According to the mean of r²SCAN and BEEF-vdW, O/Cu/Ir/Cu(111) at +10% strain has an adsorption energy of oxygen at a coverage of 1/4 ML of -2.08 eV, a ΔE<sub>ads</sub>(O, 1/4 → 1/2 ML) of -1.01 eV, an energy of adsorption of additional oxygen from 1/2 up to 1 monolayer coverage of 0.325 eV, a work-function change Δφ at 1/4 monolayer of 0.93 eV, a surface-normal vibrational wavenumber of O at 1/4 ML of 445 cm^-1 and a swap energy of the two topmost layers of the oxygen-covered surface of 0.054 eV atom⁻¹. According to r²SCAN, the Mo Σ13(510) GB with interstitial O at site 1 has a segregation energy per point defect of -2.24 eV, an interfacial energy of the grain boundary of 0.539 J/m^2, a grain boundary expansion of 0.315 Å and a specific resistance γ<sub>R</sub> of 0.9113 fΩ m². According to PET-MAD (a learned potential), Si migration via O-Si⁴⁺-O at the Si(110)/SiO<sub>2</sub> interface under +4.0% strain (model C, around site 29, Si-O-Si angles 155° and 155°) has a form. energy w.r.t. the atom in c-Si of 4.59 eV and a hopping barrier of 0.575 eV. At the LDA (SIESTA, unrelaxed, minimal basis) level, a Σ27(115) grain boundary in Cu with S in hole 1 and its roomy atom taken out shows a specific resistance γ<sub>R</sub> of 0.8728 fΩ m². According to the mean of r²SCAN and BEEF-vdW, O<sub>2</sub> on the Re(0001) surface strained by -4.8% with 3/4 monolayer of preadsorbed oxygen has a ΔE‡(O<sub>2</sub> dissociation) of 0.54 eV, an E<sub>ads</sub>(O<sub>2</sub>, dissociative) of -5.30 eV and a Φ before O<sub>2</sub> adsorption of 6.64 eV. According to a tunnelling model on HSE06 + SOC, Sb substituting for Ge in plane 4 (site 3, 1 Ge and 3 Si neighbors) at the a-Ti<sub>0.50</sub>(Si,Ge)0.50/Si<sub>0.5</sub>Ge<sub>0.5</sub> interface, sample 2 has a log10(ρc [Ω·cm²]) of -9.42. According to r²SCAN, the Cu Σ19(331) GB with a compressed-site vacancy in a 2-fold supercell has a grain boundary expansion of 0.317 Å and a specific resistance γ<sub>R</sub> of 0.2611 fΩ m². According to PET-MAD (a learned potential), an oxygen adlayer on Pd(111) has an adsorption energy of oxygen at a coverage of 1/4 ML of -2.25 eV, a ΔE<sub>ads</sub>(O, 1/4 → 1/2 ML) of -1.57 eV, an energy of adsorption of additional oxygen from 1/2 up to 1 monolayer coverage of -0.17 eV and a surface-normal vibrational wavenumber of O at 1/4 ML of 466 cm^-1. According to a tunnelling model on r²SCAN (VASP, relaxed), the Se-for-Si substitution in layer 4 of a-Ti<sub>0.50</sub>(Si,Ge)0.50/Si<sub>0.5</sub>Ge<sub>0.5</sub> interface sample 2 (site 1, NN: 1 Ge + 3 Si) has a log10(ρc [Ω·cm²]) of -9.42. At the r²SCAN (VASP, four layers) level, the O/Mo(110) system at an applied strain of +2.2% shows an adsorption energy of oxygen at a coverage of 1/4 ML of -4.49 eV, a ΔE<sub>ads</sub>(O, 1/4 → 1/2 ML) of -4.21 eV, an energy of adsorption of additional oxygen from 1/2 up to 1 monolayer coverage of -3.67 eV and a surface-normal vibrational wavenumber of O at 1/4 ML of 481 cm^-1. According to PET-MAD (a learned potential, grain ang: 16, relaxed ang: 11), a (11-23) grain boundary in Ru with S in hole 1 and S in hole 2 has a segregation energy per point defect of -1.68 eV and a grain boundary expansion of 1.02 Å. At the CCSD(T) at the basis limit level, the σ-bond insertion of AlF into ClH<sub>2</sub>Si–F shows a prereactive complex binding energy of 14.91 kJ mol⁻¹, a ΔE‡ for insertion of 86.68 kJ mol⁻¹ and a ΔE<sub>r</sub> of -92.05 kJ mol⁻¹. According to r²SCAN (our DFT code), the O/Fe(110) system at an applied strain of -3% has an adsorption energy of oxygen at a coverage of 1/4 ML of -3.67 eV, a ΔE<sub>ads</sub>(O, 1/4 → 1/2 ML) of -2.18 eV, an energy of adsorption of additional oxygen from 1/2 up to 1 monolayer coverage of -1.34 eV and a work-function change Δφ at 1/4 monolayer of 0.12 eV. According to r²SCAN (our DFT code), O/Re/Pd/Re(0001) at -2% strain has an adsorption energy of oxygen at a coverage of 1/4 ML of -3.59 eV, a ΔE<sub>ads</sub>(O, 1/4 → 1/2 ML) of -3.55 eV, an energy of adsorption of additional oxygen from 1/2 up to 1 monolayer coverage of -3.26 eV and a surface-normal vibrational wavenumber of O at 1/4 ML of 530 cm^-1. According to PET-MAD (a learned potential), a (10-15) grain boundary in Ru has an interfacial energy of the grain boundary of 1.65 J/m^2 and a grain boundary expansion of 0.211 Å. At the a tunnelling model on HSE06 + SOC level, interstitial S in the amorphous film of an a-Ti<sub>0.50</sub>Si<sub>0.50</sub>/Si contact (site 1, 1 Ti and 5 Si neighbors, wide sample 4) shows a log10(ρc [Ω·cm²]) of -9.27. At the a tunnelling model on HSE06 + SOC level, the As-for-Si substitution in layer 4 of a-Ti<sub>0.50</sub>(Si,Ge)0.50/Si<sub>0.5</sub>Ge<sub>0.5</sub> interface sample 9 (site 2, NN: 1 Ge + 3 Si) shows a log10(ρc [Ω·cm²]) of -9.46. According to the mean of r²SCAN and BEEF-vdW, oxygen on a monolayer of Re on W(110) at -3% strain has an adsorption energy of oxygen at a coverage of 1/4 ML of -3.25 eV, a ΔE<sub>ads</sub>(O, 1/4 → 1/2 ML) of -3.09 eV, an energy of adsorption of additional oxygen from 1/2 up to 1 monolayer coverage of -2.47 eV, a work-function change Δφ at 1/4 monolayer of 0.15 eV, a surface-normal vibrational wavenumber of O at 1/4 ML of 526 cm^-1 and a swap energy of the two topmost layers of the oxygen-covered surface of -0.11 eV atom⁻¹. At the HSE level, P hopping along O-Si⁴⁺-O in amorphous SiO2, model D (around 128: Si-O-Si 150° and 133°) shows a form. energy w.r.t. the atom in c-Si of 4.53 eV, a reaction energy ΔE for the diffusion step of -1.85 eV and a hopping barrier of 1.90 eV. At the LDA (SIESTA, on a learned potential's structure, single-ζ) level, the O-doped Ru (10-11) grain boundary (dopant at interstitial position 1, cell enlarged 2-fold) shows a specific resistance γ<sub>R</sub> of 0.5587 fΩ m². At the r²SCAN (VASP, relaxed) level, the Ga-for-Si substitution in layer 3 of wide a-Ti<sub>0.50</sub>(Si,Ge)0.50/Si<sub>0.5</sub>Ge<sub>0.5</sub> interface sample 7 (site 1, NN: 3 Ge + 1 Si) shows a dopant segregation energy referenced to the bulk of -0.197 eV, an electron Schottky barrier shift Δφ<sub>Bn</sub> of 0.225 eV and a dopant-induced volume change of 0.219 Å^3. According to PET-MAD (a learned potential), a Σ7 twist (111) grain boundary in Cu with C in hole 1 and C in hole 3 has a segregation energy per point defect of -0.216 eV, an interfacial energy of the grain boundary of 0.191 J/m^2 and a grain boundary expansion of 0.383 Å. According to the mean of r²SCAN and BEEF-vdW, oxygen adsorbed on a single atomic layer of platinum on silver (111) subjected to +3% strain (remark: may be unconverged) has a work-function change Δφ at 1/4 monolayer of -0.10 eV. According to r²SCAN (VASP, relaxed), Ga for Si in the film (site 8, with 7 Ti and 2 Si as neighbours) at a contact of amorphous Ti0.50Si0.50 on Si, sample 23 has a dopant segregation energy referenced to the bulk of -0.414 eV, an electron Schottky barrier shift Δφ<sub>Bn</sub> of 0.000835 eV and a dopant-induced volume change of 1.59 Å^3.